First-principles data

DFT (r2SCAN) predicts that AsBO8Si2 [P-4, No. 81] has a ρ of 2.92 g/cm3, an E_hull (compound itself excluded from the hull) of 104 meV atom⁻¹ and an atomisation energy per atom of 5.75 eV per atom.

r2SCANh gives scandium tantalate [I41/a, No. 88] a calculated energy gap of 4.06 eV.